First-principles data

With MACE-MPA-0 (machine-learned potential), we obtain for Al₂CoIr [P4/mmm, tetragonal] (ε_[110] = -2%, uniaxial) a volume of 12.6 Å³ per atom. Calculations on Ni8GeSi7 [Cm] (+1.6% biaxial strain in the (001) plane) with r²SCAN yield a volume of 12.2 Å³ per atom. With r²SCAN, we obtain for Nb₃Ta₂C₅ [C2/m, monoclinic] a volume of 11.2 Å³ per atom. With PET-OMat-S (machine-learned potential), we obtain for Ga₂Co₃Fe₃C [P4mm, tetragonal] (at a pressure of 4.5 GPa) a volume of 10.9 Å³ per atom.